crystal, system, method, remark, result
wurtzite-structure AlN with 8.33% of its cation sites occupied by B, "film orientation (0001), 0% biaxial strain, Al44B4N48 simulation cell, one quasi-random structure", DFT-LDA, the same calculation in r2SCAN+rVV10 missed its lab check, "optical dielectric constant normal to the c-axis 4.53; extraordinary component of the high-frequency dielectric tensor, E ∥ c 4.74"
an O vacancy in a stack of monoclinic HfO2(001) between TaC(001) electrodes, "9.0 Å from the electrode's outer plane at interface 1, in the monoclinic HfO2, at a site bonded to 3 Hf, 7.5×10¹³ per cm²", r²SCAN, one site in one model, formal charge state of the defect at the electrode's EF 0.00 e; electrons donated by the defect to the electrode (Bader) -0.01; shortest Hf···Hf distance across the vacancy site 3.32 Å
gas-phase dissociative ionization e⁻ + BH3(py) → BH3 + pyridine⁺ + 2 e⁻, py: pyridine, PBE0-D3(BJ)//ωB97X-D3(BJ), not checked against measurements, minimum energy thermochemically required for the reaction at 0 K 10.44 eV
amorphous HfO2 surface bearing 6.7 OH groups per nm², "reaction [C6H5N]H* + Hf(OtBu)4 → [C6H5N]Hf(OtBu)3* + tBuOH (Hf(OtBu)4 = tetrakis(tert-butoxo)hafnium) at a full inhibitor layer of aniline (bound by aniline + OH* → C6H6N* + H2O; 4.2 per nm²), simulation cell cross-section 1.19 nm²", ωB97M-V//r2SCAN+rVV10, "not checked against measurements; from a constrained structure, not a true saddle; one patch of a glass that a learned potential made; the products lie above the transition state", ETS relative to the separated reactants 1.40 eV
gas-phase dissociation Mo(MeCp)⁺ → Mo⁺ + MeCp, -, ωB97M-V//ωB97X-D3(BJ), not checked against measurements, energy change on dissociation at 0 K 3.61 eV
Chevrel phase InMo6Se8, cell and coordinates from the r²SCAN meta-GGA, HSE, -, mean Fermi velocity vF 2.17 ×10⁵ m/s
"trisilylamine adsorbed on θ-TaN(0001), with a full layer of NH in the places of the next N", "coverage 1.12 × 10¹⁴ cm⁻², molecular state", r2SCAN+rVV10, not checked against measurements; an idealized termination, adsorption energy (negative if bound) -0.55 eV
clean GaN(10-10) surface, "etch step Br2(g) → Br (on 1 Ga) + Br (on 1 N) (Br2 breaking its Br-Br bond), supercell cross-section 0.99 nm²", RPBE//r2SCAN+rVV10, not checked against measurements; a lower path may exist, ΔE‡ relative to the adsorbed reactants 0.20 eV; TS energy relative to isolated reactants -0.47 eV; back-reaction barrier 0.64 eV
gas-phase reaction NbF2 → NbF + F, -, PBE0-D3(BJ), -, "r(Nb-F), leaving ligand, reactant geometry 1.872 Å; Wiberg-Mayer bond order to the leaving group (total) 0.84; relaxed force constant (1/compliance constant) of the scissile bond 402 N/m; net Bader charge on the leaving group in the reactant -0.71 e; non-ZPE-corrected dissociation energy to fragments in their unrelaxed geometries 630 kJ mol⁻¹"
adsorbate-free rutile-type TiO2(110), "etch step *Ti + *OH + HCl(g) → *Ti-Cl + H2O(g) (HCl turning OH into H2O; once the site has reacted with 1 HCl), 1.15 nm^2 surface supercell", r2SCAN+rVV10, sensitive to the slab's thickness, change in zero-point energy from the separated reactants to the separated products 0.07 eV
(001) SnF4, "reaction Sn(hfac)2* + F* + Hhfac(g) → Sn(hfac)3* + HF(g) at a top Sn atom (originally bonded to 6 F), 1.65 nm^2 surface supercell", r2SCAN+rVV10, not checked against measurements; a state may be metastable; crowded by its periodic images, reaction energy of the ligand's uptake 1.13 eV
CH3C(N)(O)N adsorbed on the Cu(111) surface, -, rev-vdW-DF2, this method missed its lab check, "formation energy relative to CH4(g), NH3(g), H2O(g) and H2(g) 6.01 eV"
amorphous InGaZnO_x (In/Ga/Zn molar ratio 10/1/1), "In atom (neighbours O at 2.15, 2.16, 2.18, 2.22 and 2.61 Å; H at 1.90 Å; nearest metal In at 3.06 Å; 1.9 Å from the defect) at an O vacancy holding one H (charge +1; as H on metal; the missing O was bonded to 3 In; nearest metals In at 2.1 Å, In at 2.3 Å, In at 2.4 Å, In at 2.9 Å and Zn at 3.2 Å)", r²SCAN, "such values missed their lab check, which had only other elements; a learned potential made the glass", C_Q(¹¹⁵In) 225 MHz; EFG tensor asymmetry 0.72
decomposition of adsorbed Zn(C2H5)Cl to adsorbed ZnCl and adsorbed C2H5 on the Mo(110) surface, -, RPBE//rev-vdW-DF2, "only an estimate, as no saddle converged; a reactant or product has no intact minimum", "Ea,app (from the gas-phase reactant) 0.33 eV"
α-cristobalite SiO2(101) with a surface OCH3 density of 4.9 nm⁻², "butanethiol adsorbed, 1.63 nm² slab cell, gas phase at 10 Pa", transition-state theory on r2SCAN+rVV10, not checked against measurements, "log10 θeq of the intact molecule at 250 °C, neglecting reactions -8.9"
GaAs, "Ni at an interstitial site (Ni_{i}), charge-neutral", HSE, -, Ni self-force constant along the softest principal axis 1.3 eV/Å²; intermediate principal value of the onsite force-constant tensor Φii of the nickel atom 4.7 eV/Å²; maximum principal value of the onsite force-constant tensor Φii of the nickel atom 4.7 eV/Å²